compound & symmetry & system & functional & remark & result \\
\hline
bond scission in SiH$_2$I* yielding SiHI* + H* on Si-terminated TiSi(210) (axes chosen so that b < c < a) & - & - & r²SCAN+rVV10//rev-vdW-DF2 & the same calculation in rev-vdW-DF2 missed its lab check & activation barrier from the adsorbed reactant 0.39 eV \\
cubic Ir & No. 225 & freestanding 1.09 nm (110) film, 8 atomic layers thick, top surface covered by an ordered oxygen overlayer at 9.5 atoms nm⁻², T = 300 K, current ∥ [1$\bar{1}$0] & RPBE on rescaled r²SCAN geometries & not checked against measurements & ballistic conductance per width (Fermi level shifted by -0.2 eV) 16.7 G₀/nm; ballistic conductance per width (Fermi level shifted by -0.1 eV) 19.1 G₀/nm; ballistic conductance per width (Fermi level shifted by +0.1 eV) 18.3 G₀/nm; ballistic conductance per width (Fermi level shifted by +0.2 eV) 19.4 G₀/nm \\
the gas-phase silylation SiCl4 + SiH4 → SiH3SiCl3 + HCl & - & - & ωB97X-D3(BJ) & - & activation entropy at 298 K and 1 bar (from separated reactants, singlet path) -124.7 J/(mol K); zero-point contribution to the activation enthalpy (from separated reactants, singlet path) -1.2 kJ/mol \\
amorphous InGaZnO$_4$ with a low mass density of 5.24 g cm⁻³ & - & O atom (bonded to 1 In and 3 Zn at 2.05 to 2.09 Å), quenched structure 4, no defects & HSE06 on r²SCAN geometries & such values missed their lab check; a learned potential made the glass; the sign means little, as η is near 1 & quadrupole coupling C_Q of ¹⁷O -3.05 MHz \\
monoclinic ordered Hf$_{0.5}$Zr$_{0.5}$O$_2$ & No. 7 & aluminum incorporated on the hafnium sublattice neighboring a vacancy on the oxygen sublattice (AlHf–VO), polar orthorhombic phase, Hf and Zr in alternate (001) planes, charge +1, on the O site with 2 Hf at 2.04 to 2.13 Å and 1 Zr at 2.17 Å, atom: Al with 5 O at 1.83 to 1.93 Å, part of the defect & HSE06 ΔSCF on r²SCAN geometries & such values missed their lab check, which had only other elements & core-level Al 2p binding-energy shift (relative to Al on Hf's site at charge -1) 0.17 eV \\
Zn/Mo co-doped rocksalt GaN with 12.5% Zn and 4.17% Mo on the cation sites & - & zero stress, one Ga$_{40}$Zn$_6$Mo$_2$N$_{48}$ special quasirandom structure (SQS) & r²SCAN+rVV10 & - & mean Bader charge of Ga 1.75 e; mean Bader charge of Zn 1.22 e; mean Bader charge of Mo 2.31 e; mean Bader charge of N -1.71 e \\
monoclinic HfO2 & P21/c & C on O's site next to C on O's site, in its lowest form at each charge & r²SCAN & not checked against measurements & transition level above valence band (+2/+1) 2.75 eV; pressure coefficient of the transition level's height above the valence band (+2/+1) -5 meV/GPa; pressure coefficient of the transition level's depth below the conduction band (+2/+1) 10 meV/GPa \\
gaseous tris(dimethylamino)arsine (As(NMe2)3) & - & As atom (bonded to 3 N), free molecule & r²SCAN ΔSCF on r²SCAN+rVV10 geometries & its lab check passed, but lacked some of these elements; its calibration, in a metal, may not carry over & core-level As 3d5/2 binding energy (from the vacuum level, calibrated to one measured line) 48.11 eV \\
β-Si$_3$N$_4$(0001) terminated with 6.0 NH$_2$/nm² and 6.0 NH/nm² & - & etch step (*N)2(*NH)Si(NH2) + HBr(g) → (*N)2(*NH)SiBr + NH3(g) (HBr replacing NH2), in-plane supercell area: 1.50 nm2 & rev-vdW-DF2//r²SCAN+rVV10 & not checked against measurements & reaction energy (from the separated reactants to the separated products) -0.39 eV; reaction energy (from the separated reactants to the adsorbed products, before desorption) -0.64 eV; desorption energy of the gaseous product 0.25 eV \\
decomposition SiClF$_3$* → SiF$_3$* + Cl* over MnP-structured RhSi (011), Si termination, axes b < a < c & - & - & rev-vdW-DF2 & not checked against measurements & reaction energy (each species adsorbed separately) -1.22 eV \\
isolated neutral Sr–Os diatomic system & - & lowest-energy electronic solution found & scalar-relativistic r²SCAN & - & highest occupied orbital energy (0.8 Å apart) -4.19 eV; highest occupied orbital energy (0.9 Å apart) -5.38 eV; highest occupied orbital energy (1 Å apart) -6.03 eV; highest occupied orbital energy (1.1 Å apart) -5.66 eV; highest occupied orbital energy (1.2 Å apart) -5.39 eV; highest occupied orbital energy (1.3 Å apart) -5.18 eV \\
otherwise clean mixed-dimer InP(001)-(2×4) surface & - & reaction Cl* → Cl(g) (desorption of a radical) at a surface In atom, adjacent to a bare phosphorus site, in-plane cell area 2.77 nm² & rev-vdW-DF2//r²SCAN+rVV10 & not checked against measurements & desorption energy 2.78 eV \\